gaseous CoH(CO)⁺, quartet, cation of: carbonylhydridocobalt by ωB97X-D3(BJ) (remark: a ground state's spin is unsure) -> zero-point energy 0.338 eV
TiO$_2$ (anatase, 8 f.u.) with Gd on 1 of the Ti sites and 1 H in interstitial positions, lowest-energy configuration in the search, zero-stress geometry, symmetry P1, a ≤ b along the parent anatase axes, single-domain crystal at constant strain, 0 K by r²SCAN+rVV10 with PBEsol's Born charges and ε∞ (remark: this method missed its lab check; the cell is polar, so this may be a frozen ferroelectric's response) -> permittivity between fields of ±1 MV/cm (along b) 56.6, polarization induced by 1 MV/cm (along b, in the stiffer sense) 4.88 μC/cm², energy density stored at 1 MV/cm (along b, in the stiffer sense) 2.32 J/cm³, polarization induced by 1 MV/cm (along b, in the softer sense) 4.97 μC/cm², energy density stored at 1 MV/cm (along b, in the softer sense) 2.37 J/cm³
Pca2₁ ZrO$_2$ with 12.5% In on cation sites, compensated by vacancies on 3.12% of O sites, stress-free boundary conditions, one quasirandom Zr$_{28}$In$_4$O$_{62}$ simulation cell, whole-cell polarization switching that swaps polar and spacer layers by r²SCAN (remark: not checked against measurements) -> switching barrier 40.0 meV per formula unit, energy of the reversed state relative to the start, with the dopants left in place 25.3 meV per formula unit, spontaneous polarization (half the charge switched along c) 41.4 μC/cm²
Si, As-C pair (As$_\text{Si}$–C$_\text{Si}$), net spin moment: 0 μB for charge +1, 1 μB for charge 0 by HSE (remark: the pair isn't bound at some charges; such values missed their lab check) -> relaxation energy (charge +1, from the geometry of charge 0) 0.69 eV, Huang Rhys factor (charge +1, from the geometry of charge 0) 19, effective phonon energy (charge +1, along the +1/0 configuration coordinate) 36 meV, effective phonon energy (charge 0, along the +1/0 configuration coordinate) 20 meV
perovskite SrTiO$_3$:C (1 C_Ti per 4 f.u.), stress-free, space group P1, pseudocubic axes a ≤ b ≤ c by DFT-LDA (remark: not checked against measurements) -> lattice constant a 3.858 Å, lattice constant b 3.877 Å, lattice constant c 3.890 Å, volume per formula unit 58.11 Å³, mean bond angle at the anions that join octahedra 159.0 degrees, largest deviation of a cell angle from 90° 2.1 degrees
gaseous InHMeCl, name: chlorohydrido(methyl)indium by ωB97X-D3(BJ) -> Hirshfeld charge on the In atom 0.59 e, Hirshfeld charge on the lone H on the central In -0.12 e, Hirshfeld charge on the methyl ligand -0.14 e, Hirshfeld charge on the Cl atom -0.32 e
gas-phase dissociation Cu(hfac)(vtms) → Cu(hfac) + SiMe3(vinyl), hfac: hexafluoroacetylacetonato, vtms: vinyltrimethylsilane by r²SCAN-D4//ωB97X-D3(BJ) (remark: not checked against measurements) -> bond dissociation energy at 0 K 2.26 eV
AlN, Ti substituting for Al by r²SCAN with HSE06 band edges (remark: this method missed its lab check) -> highest stable charge 1 e, lowest stable charge -1 e
β-N$_4$Si$_3$, N on the Si site, net spin moment: 1 μB for charge -2, 0 μB for charge -3 by DD-r²SCAN (remark: such values missed their lab check) -> emission width at 0 K (electron capture at charge -2) 0.51 eV, emission width at 0 K (hole capture at charge -3) 0.68 eV
zb-Ga$_{0.75}$Sc$_{0.25}$N:B with B on 16.7% of cation sites, zero stress, one Ga$_{28}$Sc$_{12}$B$_8$N$_{48}$ special quasirandom structure (SQS) by GGA-PBEsol (remark: not checked against measurements) -> lattice constant a 4.469 Å
low-density a-InGaZnO$_4$ model with ρ = 5.24 g·cm⁻³, O atom (bonded to 1 In and 2 Ga; 2.85 Å from the defect) at an O vacancy holding two H (charge +2; as one H on metal and a hydroxyl; the missing O was bonded to 2 Ga and 2 Zn; nearest metals Ga at 1.8 Å, Ga at 1.9 Å, Zn at 2.6 Å, Zn at 3.4 Å and Zn at 3.6 Å) by LAK on r²SCAN geometries (remark: such values missed their lab check; a learned potential made the glass; includes a lasting rearrangement of the glass) -> quadrupole coupling C_Q of ¹⁷O 5.19 MHz
V_O + N near the interface of a-Al$_2$O$_3$ on a-In$_3$GaZn$_2$O$_8$, a-Al$_2$O$_3$ side of interface 1, d = 0.4 Å by r²SCAN (remark: one site in one model; shallow levels aren't counted) -> stable charge with the Fermi level at the VBM of amorphous In3GaZn2O8 2 e, stable charge with the Fermi level at the CBM of amorphous In3GaZn2O8 -1 e
H$_2$* + I* → HI* + H* step on the N/Ti-terminated (100) facet of TiN by rev-vdW-DF2 (remark: this method missed its lab check; no saddle, and the path may rise further; the top lies below the separated reactants or products) -> energy of the proposed path's top above the separately adsorbed reactants 1.81 eV
a free-standing (100) film of 6 cation layers cut from non-polar orthorhombic (Pbcn) ZrO2, indexed on a 5.0 × 5.6 × 5.2 Å cell, with 2 H2O taken up on each face per 29 Å² cell by PBEsol on r²SCAN+rVV10 geometries (remark: not checked against measurements) -> energy of the crystal that it was cut from relative to the bulk monoclinic (P21/c) phase 159.5 meV per cation
wet-etch step in which aqueous F⁻ breaks the Ge-Si bond of the SiGe cluster model GeH(SiH$_3$)(OH)-SiH$_3$, adduct-free direct pathway, 1 M etchant, 3 added explicit waters by B3LYP-D4/C-PCM (remark: this method missed its lab check; ωB97M-V's barriers for Ge and SiGe are far above those from measured etch rates) -> Gibbs energy rise at 25 °C (between the two points that set ωB97M-V's barrier) 143.9 kJ/mol
amorphous 1:3:2 indium-gallium-zinc oxide, In atom (bonded to 6 O at 2.09 to 2.26 Å), pristine structure from quench run 4 by HSE06 on r²SCAN geometries (remark: such values missed their lab check, which had only other elements; a learned potential made the glass) -> quadrupole coupling C_Q of ¹¹⁵In -148 MHz
W substitutional at the Mo site of freestanding single-layer 2H-MoS$_2$ by r²SCAN+rVV10 (remark: a lower bound, as the guest's own compounds aren't counted; not checked against measurements) -> formation energy when neutral (Mo-rich, with W from bcc W) 0.21 eV, formation energy when neutral (S-rich, with W from bcc W) -2.57 eV
an isolated pair of neutral Li and O atoms, lowest electronic state found, the interaction energy over the bare nuclei's repulsion by scalar-relativistic r²SCAN (remark: not checked against measurements) -> screening function (0.6 Å apart) 0.0698, screening function (0.7 Å apart) 0.0534, screening function (0.8 Å apart) 0.0380, screening function (0.9 Å apart) 0.0233, screening function (1 Å apart) 0.0113, screening function (1.1 Å apart) 0.00216
N dopant at the O site of amorphous In-Ga-O with cation ratio In:Ga = 3:1, O site originally coordinated by three In atoms at 2.06, 2.07 and 2.10 Å by r²SCAN (remark: a learned potential made the glass; not checked against measurements, and a related check on crystals missed; a single hole may be bound too weakly; one site in one model) -> transition level below conduction band (+1/0) 0.41 eV, transition level above valence band (+1/0) 0.89 eV
diamond-cubic Ge (space group Fd-3m), C on Ge's site next to interstitial H, net spin 1 μB at charge 0 and 0 μB at charge -1, in a metastable form at charge -1 by HISS (remark: such barriers missed their lab check, and real ones can be far lower) -> classical capture barrier from the configuration-coordinate curves (electron capture at charge 0) 0.00 eV, Marcus capture barrier (electron capture at charge 0) 0.00 eV, Marcus capture barrier (hole capture at charge -1) 0.27 eV
chlorinated monoclinic HfO2(-111), with 9.2 Cl per nm², reaction HfI* + 3 Cl* → Hf vacancy + HfCl3I(g) at a top Hf atom (originally bonded to 4 O and 3 Cl), 1.31 nm² cell by rev-vdW-DF2//r²SCAN+rVV10 (remark: not checked against measurements; includes the strain of a crowded layer; may include a rearrangement of the surface) -> desorption energy of the etch product 1.15 eV
the gas-phase dissociative ionization e⁻ + Sb(OMe)2 → Sb(OMe) + OCH3⁺ (rearranged) + 2 e⁻ by B2GP-PLYP-D3(BJ)//ωB97X-D3(BJ) (remark: not checked against measurements) -> thermochemical threshold energy at 0 K 10.05 eV
α-Al$_2$O$_3$ (space group R-3c, No. 167), at 300 K within the relaxation time approximation by HSE06 (partly with r²SCAN force constants) + Boltzmann transport (3- and 4-phonon and isotope scattering) -> phonon frequency (below which 10% of the heat is carried) 1.6 THz, phonon frequency (below which 50% of the heat is carried) 5.1 THz, phonon frequency (below which 90% of the heat is carried) 13 THz
a-Si$_2$N$_2$O, reaction Si-O + H2O → Si-OH + H-O of one molecule with one Si-O bond, reaction at the bond whose TS lies lowest of those examined by r²SCAN+rVV10 (remark: barely checked against measurements; a learned potential made the glass; probably about 0.2 eV too low, to judge by coupled cluster on molecules; the attacked bond doesn't fully break) -> activation barrier (from the molecule's lowest state beside the bond) 0.55 eV